Simulation summary

r²SCAN gives an O vacancy near the interface of orthorhombic Hf0.5Zr0.5O2(100) on amorphous SiO2 (1.9 Å into the amorphous SiO2 from interface 1, at a site bonded to 2 Si, Fermi level at the VBM of orthorhombic Hf0.5Zr0.5O2, against O2 molecules) (remark: one site in one model; not checked against measurements) a defect formation energy in charge state +1 of 4.64 eV and a defect formation energy in charge state 0 of 4.97 eV.

HSE gives an O vacancy with added 2 F near the interface of amorphous Al2O3 on amorphous InGaZn4O7 (1.0 Å into the amorphous InGaZn4O7 from interface 1) (remark: one site in one model; a lower structure may be missing; not checked against measurements) a passivation energy gain relative to 2 free F atoms (positive = bound), for the Fermi level at E_V in a-InGaZn4O7 of 4.14 eV, an E_B (positive = exothermic binding) from 2 atomic F, midgap E_F in a-InGaZn4O7 of 6.61 eV and a −ΔE for the capture of 2 free F atoms, E_F at the CBM of a-InGaZn4O7 of 9.08 eV.

CCSD(T)//ωB97X-D3(BJ) gives gaseous CoH(CO)2 (name: dicarbonylhydridocobalt) (remark: not checked against measurements) a vertical ionization energy of 8.57 eV, an ionization energy (adiabatic) of 7.39 eV and an EA_v of 1.03 eV.

transition-state theory on optB88-vdW//r2SCAN+rVV10 gives bis(ethylbenzene)molybdenum adsorbed on a full inhibitor layer of butylphosphonic acid (bound by BuPO3H2 → PC4H10O3* + ½ H2; 5.4 per nm²) on clean (110) facet of W (cell footprint 1.48 nm², gas pressure set to 10 Pa) (remark: not checked against measurements; with estimated vibrations) a log₁₀ of the equilibrium fractional surface coverage of the undissociated molecule at 250 °C, reactions excluded of -6.8.

r2SCAN with HSE06 band edges predicts that Be on In's site in ZnInGaO4 (R3m) (in the growth that favours it most, with chemical potentials relative to the elements of -4.85 eV for Be and -2.98 eV for In) (remark: not checked against measurements) has a defect formation energy ΔH_D,q (q = +3, E_F = E_V) of 1.86 eV, a defect formation energy ΔH_D,q (q = +2, E_F = E_V) of 2.04 eV, a defect formation energy ΔH_D,q (q = +1, E_F = E_V) of 2.92 eV, a defect formation energy ΔH_D,q (q = -1, E_F = E_V) of 4.70 eV and a formation energy ΔE_f with the Fermi level at the center of the bandgap of 3.19 eV.

HSE06 on r2SCAN geometries gives an In atom (bonded to 5 O; 3.99 Å from the defect) at an O vacancy holding one H (charge +1; as H on metal; the missing O was bonded to 1 In and 2 Ga; nearest metals Ga at 1.7 Å, In at 2.0 Å, Ga at 2.8 Å, Ga at 2.9 Å and Ga at 3.3 Å) in amorphous In-Ga-Zn-O (In:Ga:Zn = 2:3:1) (remark: such values missed their lab check, which had only other elements; a learned potential made the glass) a ¹¹⁵In quadrupole coupling C_Q (eQV_zz/h) of 161 MHz.

r2SCAN+rVV10 predicts that one CH4 molecule in organosilica glass (SiCOH) with Si:CH3 = 3:1 (model composition Si30C10O55H30) (solute at rest in its lowest-energy site in one amorphous cell, centred 3.06 Å from the nearest atom of the solute-free host, minimum solute–host separation r(H–H) = 2.83 Å) (remark: the glass is a bond-switching model) has a sum of the net Bader charges of the molecule's atoms of 0.01 e, a maximum bond length in the molecule of 1.092 angstrom, a greatest distance moved by any atom of the glass of 0.06 angstrom and a glass strain energy of 0.00 eV.

scalar-relativistic LDA gives a free pair of neutral beryllium and tin atoms (collision treated classically, repulsive wall only, lowest state found, as a function of relative translational energy) (remark: not checked against measurements) a σ_m at 100 eV of 2.45 Å², a σ_m at 300 eV of 1.34 Å², a σ_m at 1000 eV of 0.588 Å² and a σ_m at 3000 eV of 0.244 Å².

transition-state theory on optB88-vdW//r2SCAN+rVV10 (no better than guessing on published processes) predicts that the initial uptake of tricarbonyl(trimethylenemethane)ruthenium after the inhibitor bis(dimethylamino)dimethylsilane (100 Pa; a full layer wherever it stays) on bare Co(0001) against SiOCH (modelled by methylated amorphous SiO2 with 2.8 Si-CH3 and 1.4 OH per nm²) (p_precursor = 10 Pa) (remark: r2SCAN+rVV10 missed its lab check on sticking probabilities; first steps on ideal surfaces, not a film's selectivity; one patch of a glass that a learned potential made; the limits are for a further step that takes 1 s or no time; the slab may have a lower form; this approach missed its lab check on selectivity; uptake on Co(0001) may be too high; uptake on SiOCH may be too high) has a lower limit of log10 of the uptake-rate ratio Co(0001)/SiOCH at 150 °C of 17.2, a lower limit of log10 of the uptake-rate ratio Co(0001)/SiOCH at 250 °C of 14.8, a lower limit of log10 of the uptake-rate ratio Co(0001)/SiOCH at 350 °C of 13.1, an upper bound of log_10(r_Co(0001)/r_SiOCH), r = uptake rate, at 150 °C of 19.5, an upper bound of log_10(r_Co(0001)/r_SiOCH), r = uptake rate, at 250 °C of 16.7 and an upper bound of log_10(r_Co(0001)/r_SiOCH), r = uptake rate, at 350 °C of 14.7.

r2SCAN+rVV10 predicts that the etch step (*Si)3SiH + HBr(g) → (*Si)3SiBr + H2(g) (HBr replacing H) on mono-H-terminated Si(111), one H per top-layer Si (1.15 nm² surface cell) (remark: not checked against measurements) has a binding energy of the reactant on the surface before reaction (negative if bound) of -0.12 eV, an energy of the separated products relative to the separated reactants of -0.96 eV, an energy of the adsorbed products relative to the separated reactants, before desorption of -0.98 eV and an energy to desorb the gaseous product of 0.02 eV.

r2SCAN+rVV10 predicts that bis(cyclopentadienyl)dihydridomolybdenum adsorbed on amorphous SiO2 with 4.1 OH/nm² (1.45 nm² supercell) (remark: one patch of a glass that a learned potential made; the slab has a lower form) has an adsorption-induced dipole moment per cell, positive if its positive end points away from the surface of 0.37 e Å, a zero-point vibrational energy correction to E_ads of 0.05 eV and an adsorption entropy from harmonic vibrational frequencies at 250 °C and 1 bar of -179 J/(mol K).

ωB97X-D3(BJ) gives the vapor-phase conversion of BBr3 and Zn(C2H5)2 into BBr2CH2CH3 and Zn(C2H5)Br by exchange of ligands an entropy of activation at 298 K and 1 bar (singlet pathway, from separated reactants) of -181.1 J/(mol K) and a ZPVE term in the enthalpy barrier for the singlet channel with respect to infinitely separated reactants of 2.1 kJ/mol.

LAK on r2SCAN geometries gives an In atom (bonded to 6 O at 2.11 to 2.32 Å) in amorphous In-Ga-Zn-O (In:Ga:Zn = 4:2:3) (pristine, quenched model 5) (remark: such values missed their lab check, which had only other elements; a learned potential made the glass) a ¹¹⁵In quadrupole coupling C_Q (eQV_zz/h) of -132 MHz.

transition-state theory on r2SCAN+rVV10 predicts that HfCl4 adsorbed on a full inhibitor layer of CF3COOH (bound by CF3COOH → C2O2F3* + ½ H2; 6.1 per nm²), less one molecule per cell, on clean (111) facet of Cu (1.48 nm² supercell) (remark: not checked against measurements; it binds more strongly between the inhibitors; rates may be too high at low temperature; with estimated vibrations) has an Arrhenius activation energy of molecular desorption at 250 °C of 0.59 eV, a log10 of the frequency factor for molecular desorption in s⁻¹ at 250 °C of 16.5, a base-10 logarithm of the rate constant for desorption of the intact molecule in s⁻¹ at 150 °C of 9.4, a base-10 logarithm of the rate constant for desorption of the intact molecule in s⁻¹ at 250 °C of 10.8 and a base-10 logarithm of the rate constant for desorption of the intact molecule in s⁻¹ at 350 °C of 11.7.

RPBE//rev-vdW-DF2 predicts that SiI2OCH3(a) → CH3O(a) + SiI2(a) at the Si-terminated TaSi2(10-12) surface has a transition-state energy relative to the adsorbed reactant of 0.10 eV.

transition-state theory on optB88-vdW//r2SCAN+rVV10 predicts that the reaction BuSH → SBu* + H* (by S-H scission, opening one of the surface's Si-N bonds; BuSH = butanethiol) on a-Si2N2O (NH2: 1.7 nm⁻², OH: 3.4 nm⁻², NH: 3.4 nm⁻²) (cell footprint 1.18 nm², gas pressure set to 10 Pa) (remark: r2SCAN+rVV10 missed its lab check on sticking probabilities; its edge-sharing tetrahedra may be unusually reactive; one patch of a glass that a learned potential made; the product can fall back, so it assumes a further step that takes 1 s; the slab has a lower form; with estimated vibrations) has a log10 of the net turnover frequency in s⁻¹ at 150 °C, neglecting competing reactions of -10.2, a log10 of the net turnover frequency in s⁻¹ at 250 °C, neglecting competing reactions of -8.5, a log10 of the net turnover frequency in s⁻¹ at 350 °C, neglecting competing reactions of -7.9 and a log10 of the net turnover frequency in s⁻¹ at 450 °C, neglecting competing reactions of -8.7.